compound	symmetry	functional	result	experimental value
tantalum tungsten arsenide Ta2W2As	Imm2	r2SCAN	crystallographic density Dx 15.77 g/cm^3; energy relative to competing phases 152 meV atom⁻¹; cohesive energy of the solid 7.12 eV per atom; density of states at the Fermi energy 0.53 per eV per atom	-
aluminum tin fluoride AlSnF7	Imma	r2SCAN	crystallographic density Dx 3.63 g/cm^3; energy relative to competing phases 22 meV atom⁻¹; cohesive energy of the solid 4.60 eV per atom	-
Pb2O3	R3c	r2SCAN+rVV10	crystallographic density Dx 10.17 g/cm^3; energy relative to competing phases 34 meV atom⁻¹; cohesive energy of the solid 4.07 eV per atom	Pb2O3 (P21/c): density = 10.05 g/cm³ (298 K)
lithium molybdenum oxide LiMoO2	Fd-3m	r2SCAN+U	crystallographic density Dx 5.48 g/cm^3; energy relative to competing phases 7 meV atom⁻¹	-
KCu2AsSe4	I-42m	r2SCAN+rVV10	crystallographic density Dx 4.85 g/cm^3; energy relative to competing phases 87 meV atom⁻¹; cohesive energy of the solid 3.25 eV per atom	-
Sr3Nb4Zn10 intermetallic	P-6m2	r2SCAN+rVV10	crystallographic density Dx 5.89 g/cm^3; energy relative to competing phases 109 meV atom⁻¹; cohesive energy of the solid 3.04 eV per atom; density of states at the Fermi energy 0.42 per eV per atom	-
barium copper phosphide BaCuP	Pnma	r2SCAN	crystallographic density Dx 4.31 g/cm^3; energy relative to competing phases 73 meV atom⁻¹; cohesive energy of the solid 3.92 eV per atom	-
Li2Pd2In intermetallic	P-3m1	r2SCAN+rVV10	crystallographic density Dx 6.28 g/cm^3; energy relative to competing phases 154 meV atom⁻¹; cohesive energy of the solid 3.33 eV per atom; density of states at the Fermi energy 0.36 per eV per atom	-
ScHfRe3Al intermetallic	P-3m1	r2SCAN	crystallographic density Dx 13.20 g/cm^3; energy relative to competing phases -5 meV atom⁻¹; cohesive energy of the solid 6.60 eV per atom; density of states at the Fermi energy 0.46 per eV per atom	-
Nb31VGe15B	P1	r2SCAN	crystallographic density Dx 8.29 g/cm^3; energy relative to competing phases 26 meV atom⁻¹; cohesive energy of the solid 6.09 eV per atom; density of states at the Fermi energy 0.36 per eV per atom	-
La9O9(O3)(O2)4	Cm	r2SCAN	crystallographic density Dx 5.73 g/cm^3; energy relative to competing phases 52 meV atom⁻¹; cohesive energy of the solid 6.05 eV per atom	-
Zr2AsTe2	R-3m	rev-vdW-DF2	crystallographic density Dx 6.62 g/cm^3; energy relative to competing phases -25 meV atom⁻¹; density of states at the Fermi energy 0.40 per eV per atom	-